Compound; Symmetry; System; Method; Remark; Result
dissociative electron attachment to gas-phase RhCl(PF3) forming PF3⁻ and RhCl; -; -; ωB97M-V//ωB97X-D3(BJ); "not checked against measurements; a ground state's spin is unsure"; 0 K thermochemical limit for the reaction 2.00 eV
reaction Al(N(CH3)2)2Cl* → Al(N(CH3)2)Cl* + N(CH3)2* on Al-terminated θ-CuAl2(001); -; -; r2SCAN+rVV10//rev-vdW-DF2; the same calculation in rev-vdW-DF2 missed its lab check; "forward barrier Ea,fwd, referenced to the adsorbed reactant 0.67 eV; transition-state energy referenced to the vapour-phase reactant -2.38 eV"
elementary step H2O* → OH* + H* at the Ni/Si-terminated (111) surface of NiSi; -; -; r2SCAN+rVV10//rev-vdW-DF2; not checked against measurements; ΔE of reaction with adsorbates at infinite separation -1.52 eV
hydrolysis of the Si–C bond in SiF3-CH(SiH3)2 (a cluster model of SiC or SiCO) by water in aqueous solution; -; 3 further explicit waters, in pure water, associative path; ωB97M-V/SMD//B3LYP-D4; this method missed its lab check; "ΔG(separated reactants → reactant complex) at 25 °C 19.4 kJ mol⁻¹; Gibbs energy of the first transition state relative to the separated reactants (2 Si-O bonds form, 25 °C) 63.4 kJ/mol; Gibbs free energy of the intermediate (adduct) relative to the separated reactants at 25 °C 34.6 kJ mol⁻¹; G_rel(TS2) at 25 °C (Si–C bond rupture and H transfer, separated reactants = 0) 143.6 kJ mol⁻¹; Gibbs free energy of the product complex relative to the separated reactants at 25 °C -52.2 kJ mol⁻¹"
amorphous gallium zinc oxide (1:1 Ga:Zn) with one O replaced by N; -; at an O site originally bonded to Ga at 1.83 Å, Ga at 1.88 Å, Zn at 1.99 Å; DD-PBE0; "a learned potential made the glass; not checked against measurements, and a related check on crystals missed; one site in one model"; "transition level (+1/-1) below Ec 1.83 eV; transition level (+1/-1) above Ev 2.40 eV"
third transition state in the aqueous cleavage of the Si-N bond of SiF3-N(SiH3)2 (a cluster model of silicon nitride) by water (helped by H2PO4⁻); -; "3 further explicit waters, etchant at 1 mol/L, associative path; at this point: Si-O breaks and H transfer"; B3LYP-D4/C-PCM; -; "internuclear distance of the scissile Si–N bond to the leaving group 1.793 Å; magnitude of the unstable-mode frequency 74 cm-1"
amorphous In-Ga-Zn oxide (In:Ga:Zn = 3:2:1); -; "Ga atom (bonded to 4 O; 3.42 Å from the defect) at interstitial H (charge -1; as H on metal; nearest metals Zn at 1.8 Å, In at 1.9 Å, Ga at 2.9 Å, Zn at 3.1 Å and In at 3.1 Å)"; LAK on r2SCAN geometries; "such values missed their lab check; a learned potential made the glass; usually not the lowest form at this charge"; C_Q (e²qQ/h) of ⁷¹Ga -21.1 MHz
a-Al2O3 slab with 7.2 surface OH per nm²; -; "reaction Mo(MeCp)(CO)2(NO) → Mo(MeCp)(CO)(NO)* + CO (Mo(MeCp)(CO)2(NO) = dicarbonyl(methylcyclopentadienyl)(nitrosyl)molybdenum) at a full inhibitor layer of (dimethylamino)trimethylsilane (bound by SiMe3(NMe2) + H* → SiC3H9* + C2H7N; 2.7 per nm²), less one molecule per cell,, 1.11 nm² cell"; optB88-vdW//r2SCAN+rVV10; "not checked against measurements; one patch of a glass that a learned potential made; the slab has a lower form"; "ΔE, separated reactants → adsorbed products -0.82 eV; ΔE, separated reactants → separated products -0.36 eV"
4H-silicon carbide; #186; pair made of a B atom occupying a Si lattice site and a B atom occupying a C lattice site, 4H polytype, charge -1, spin 1/2, on the hexagonal site of Si and the quasi-cubic site of C, about Cs symmetry, nucleus: Si with 4 C at 1.89 to 1.92 Å, 3.05 Å from the atom with the most spin; DFT-HSE06; the isotropic part lacks core polarization; "weakest principal silicon-29 hyperfine coupling -7.97 MHz; median-magnitude eigenvalue of A(²⁹Si) -8.89 MHz; ²⁹Si HF tensor principal value Aii (largest in magnitude) -15.6 MHz"
pristine GaAs(001) c(4×4)β; -; neutral Bi atom on As's site, 1.28 nm² cell; RPBE//r2SCAN+rVV10; r2SCAN+rVV10 missed its lab check; "segregation energy from the eighth atomic layer to the top atomic layer (negative if favourable) -1.4 eV; segregation energy from the eighth atomic layer to the second atomic layer (a fourfold site next to two anions) (negative if favourable) -0.62 eV; segregation energy from the eighth atomic layer to the second atomic layer (a threefold site next to one anion) (negative if favourable) -0.98 eV; segregation energy from the eighth atomic layer to the fourth atomic layer (negative if favourable) -0.25 eV; segregation energy from the eighth atomic layer to the sixth atomic layer (negative if favourable) 0.03 eV"
O⁻ production by DEA to gas-phase BOBr with BBr as the neutral fragment; -; -; r2SCAN-D4//ωB97X-D3(BJ); not checked against measurements; 0 K thermochemical limit for the reaction 6.98 eV
monoclinic ZrO2; P21/c; C on O's site, in its lowest form at each charge; DD-r2SCAN; not checked against measurements; "relaxation volume ΔV_rel of the -2 charge state, Fermi energy at the valence band edge 10.4 Å3; V_rel (q = -2, EF = CBM) 9.8 Å3; dΔE_f/dε for (001) in-plane biaxial strain (positive in tension), q = -2, εF = 0 at the VBM -165 meV/%; strain derivative of the defect formation energy under uniaxial tension along [100], charge state -2, Fermi level at the VBM -143 meV/%"
organosilicate glass (SiCOH) with one methyl group to each Si (modelled as Si22C22O33H66); -; one CH4 molecule, at one cell's bottleneck, centred 2.01 Å from the nearest atom of the undisturbed glass, closest contact H to H 2.11 Å; PBE0-D3(BJ) on r2SCAN+rVV10 geometries; "not checked against measurements; the glass is a bond-switching model; what the saddle joins is unconfirmed; a lower path may be missing; the top is approximate, as no saddle converged"; "activation energy for permeation, from the gas phase to the top of the easiest path through the glass 0.06 eV; overall diffusion barrier along the optimal minimum-energy path (MEP) through the glass, referenced to the lowest-energy site 0.31 eV"
(111)-oriented CoSi2 with a bare surface ending in the atomic planes Si, Co, Si; -; "O atom (bonded to S, and to Si of the surface; one of 2 alike) of intact adsorbed SO2, coverage 0.91 per nm²"; PBEsol ΔSCF on r2SCAN+rVV10 geometries; its lab check passed, but had no case like this; O 1s binding energy (referenced to the Fermi level, calibrated to one measured line) 531.32 eV
a-SiO2 with 4.1 surface OH sites per nm²; -; band of the C-H stretch of CH3 bonded to N (2 modes per cell) at the reacting site before the step O-H* + O-SiMe2(NMe2)* → (O)2SiMe2* + HNMe2 (earlier: SiMe2(NMe2)2 binds at O-H and loses NMe2 as HNMe2), 1.5 nm² cell; r2SCAN+rVV10; "such values missed their lab check in r2SCAN+rVV10; one small patch, and a learned potential made the glass"; "harmonic vibrational frequency of the band's lowest mode 3046 cm-1; harmonic vibrational frequency of the band's highest mode 3056 cm-1"
clean β-Si3N4(0001) surface; -; "O atom (in O2; bonded to O, and to N of the surface) of reacted O3 (split into O (on Si) and O2 (on N and Si)), coverage 0.67 per nm²"; r2SCAN+rVV10; "the surface is metastable, as it has a lower form; other products may be lower"; "bonded O–O distance 1.57 Å; adsorbate–surface O–N bond length 1.39 Å; z − z(top heavy atom of the adsorbate-free surface) 0.8 Å"